We ran harmonic transition-state theory on optB88-vdW//rev-vdW-DF2 on Al(C2H5)3* dissociation to Al(C2H5)2* and C2H5* on Al-precovered, Al-terminated RuAl(100) (14.9 added atoms/nm²) (1.07 nm² surface supercell) (remark: the same calculation in rev-vdW-DF2 missed its lab check on clean surfaces' barriers; the layer is metastable; no saddle, as the path falls straight to the products; may be too fast, as any rise to the separated fragments isn't counted) and found that its log10 of the reactive sticking coefficient at 300 °C is 0.0.
We ran r²SCAN with a full core hole on an O atom (neighbours Zn at 1.93 Å (which has 4 O), Zn at 1.94 Å (4 O), Zn at 2.05 Å (4 O), In at 2.26 Å (5 O)) in amorphous InZnO_x (In/Zn = 1/3) (non-defective cell, melt-quench realization 1, spectrum broadened by 1 eV, photon energies calibrated using the experimental ZnO peak) (remark: not checked against measurements; a learned potential made the glass) and found that its O K-edge absorption intensity at the top of peak 1 of 3 (as a cross section) is 1.07 Mb, its absolute height of the 2nd of 3 peaks in the oxygen K-edge absorption spectrum is 0.95 Mb and its absolute height of the 3rd of 3 oxygen K-edge absorption peaks is 0.56 Mb.
We ran HSE06 on r²SCAN geometries on an In atom (bonded to 6 O; 2.29 Å from the defect) at an O vacancy (charge +2; the missing O was bonded to 2 In and 1 Zn; nearest metals Zn at 2.0 Å, In at 2.3 Å, In at 2.6 Å, Ga at 3.2 Å and Zn at 3.3 Å) in amorphous In-Ga-Zn oxide (In:Ga:Zn = 3:1:2) (remark: such values missed their lab check, which had only other elements; a learned potential made the glass; the sign means little, as η is near 1) and found that its ¹¹⁵In C_Q is 178 MHz.
We ran r²SCAN-D4//PBE0-D3(BJ) on the gas-phase reaction SnH2(CO) → SnH2 + CO (remark: not checked against measurements) and found that its ΔH_diss(298 K) of the bond is 66.1 kJ/mol.
We ran ωB97M-V/SMD//B3LYP-D4 on Ge–Ge bond scission by HF2⁻ in water for the germanium model cluster GeH2F–GeH3 (3 added explicit waters, c(etchant) = 1 mol/L, along the associative path) (remark: this method missed its lab check; the change with temperature is unreliable; ωB97M-V's barriers for Ge and SiGe are far above those from measured etch rates) and found that its ΔG‡ at 80 °C (maximum rise in G from the reactants or any prior minimum) is 140.0 kJ/mol and its common logarithm of the transition-state theory (TST) rate per bond per second in 1 molar etchant at 80 °C is -7.8.
When Sb on Ga's site in wurtzite GaN (P63mc) (in its lowest form at each charge) is calculated with DFT (r2SCAN) (remark: not checked against measurements), the relaxation volume at charge +1, Fermi level at the top of the valence band is 11.7 Å³, the relaxation volume in charge state +1 with the Fermi level at the conduction band minimum is 17.4 Å³, the biaxial strain coefficient of the formation energy ((001) plane, tensile strain positive) in charge state +1, Fermi energy at the valence-band maximum is -233 meV/% and the dE^f/dε under [100] uniaxial tension, charge state +1, EF = EV is -79 meV/%.
We ran DD-RSH-CAM on a Zn-for-Nb substitution in ferroelectric LiNbO3 (#161) (remark: a further charge may be stable) and found that its lower limit of the stable charge states is -3 e.
We ran hybrid DFT (HSE06) on Ni in an interstitial position in zinc-blende AlP (#216) (remark: a lower state may be missing; less sure for a partly filled d or f shell; this method missed its lab check) and found that its (0/+) charge transition level above the VBM is 1.09 eV and its (0/+) charge transition level below the CBM is 1.19 eV.
We ran rev-vdW-DF2 on the Rh(211) surface reaction cyclo[C(CO)CHCHCHCH](ad) → cyclo[CCHCHCHCH](ad) + CO(ad) (remark: this method missed its lab check) and found that its forward activation barrier from the adsorbed reactant is 0.70 eV and its transition-state energy relative to the gas-phase reactant is -3.09 eV.
We ran rev-vdW-DF2 on Ni/Si-terminated NiSi(111) with one Ni atom 0.3 Å below the surface replaced by Ga (b < a < c setting, Ga relaxes off-site) and found that its height of the gallium atom over the uppermost atoms of the pristine surface is 0.54 Å, its off-site displacement of Ga is 0.88 Å, its d_min(Ga–Si) is 2.45 Å, its d_min(Ga–Ni) is 2.75 Å, its Bader charge on Ga is 0.18 e and its largest atomic displacement in the host lattice is 0.39 Å.
We ran DFT (r2SCAN) on the Co adatom on Si-terminated fluorite CoSi2(311) (lowest-energy termination, no surface reconstruction) (remark: not checked against measurements; its lowest form is Si vacancy plus Si adatom plus Co adatom; this ideal face wouldn't be stable in equilibrium) and found that its absolute value of the imaginary vibrational frequency at the transition state, along [0-11] is 1.2 THz.
When one N atom on free-standing pristine monolayer h-BN is calculated with r²SCAN+rVV10 (remark: r2SCAN+rVV10 missed the one such barrier measured; bonds of the sheet break open; the atom probably desorbs more easily than it passes; changing places with one of the sheet's atoms may be far easier; changing places with one of the sheet's atoms is probably far easier), the through-sheet diffusion barrier measured from the landing position is 2.54 eV.
We ran DFT (r2SCAN) on Ga-doped wurtzite ZnO with Ga on 8.33% of cation sites and charge-compensating vacancies on 4.17% of cation sites (single-domain, fully relaxed Zn42Ga4O48 supercell, one special quasi-random structure) (remark: not checked against measurements) and found that its e33 is 1.27 C/m², its e31 is -0.61 C/m², its e15 is -0.47 C/m² and its piezoelectric modulus e31,f of a laterally clamped film is -1.24 C/m².
We ran DD-r²SCAN on Cd on Si's site in alpha-quartz SiO2 (P3221) (net spin 0 μB at charge 0 and 1 μB at charge -1) (remark: it has rearranged away from the named sites; a lower electronic state was found; one vibration describes it poorly; such values missed their lab check) and found that its HR factor, q = 0, starting at the q = -1 geometry is 80, its effective phonon energy ħΩ in charge state 0, along the 0/-1 configuration coordinate is 48 meV, its HR factor, q = -1, starting at the q = 0 geometry is 230 and its effective phonon energy ħΩ in charge state -1, along the 0/-1 configuration coordinate is 24 meV.
When Si on Hf's site next to Sn on Hf's site in monoclinic HfO2 (P21/c) (charge 0, C1 symmetry, local vibrational mode: the highest of 3, mainly a stretch of O-Si) is calculated with DFT (r2SCAN) (remark: its lab check passed, but had no case like this), the vibrational frequency in the harmonic approximation is 886 cm⁻¹ and the wavenumber ν̃ in the harmonic approximation (Si-30 replacing Si-28 on the defect's Si site) is 877 cm⁻¹.
When an O atom (bonded to 4 In; 3.71 Å from the defect) at an O vacancy holding one H (charge +1; as H on metal; the missing O was bonded to 3 In and 1 Ga; nearest metals Ga at 1.7 Å, In at 2.2 Å, In at 2.5 Å, Ga at 3.3 Å and In at 3.4 Å) in amorphous InGaO_x (In/Ga = 3/1) is calculated with LAK on r²SCAN geometries (remark: such values missed their lab check; a learned potential made the glass), the C_Q(¹⁷O) is -2.33 MHz.